Computed values

1. ZrSc2In2 (No. 139): DFT-PBEsol frequency of the lowest Γ-point optical mode (negative values denote imaginary frequencies) 32.12 1/cm
2. B12AsP (No. 160): MVS theoretical band gap 2.91 eV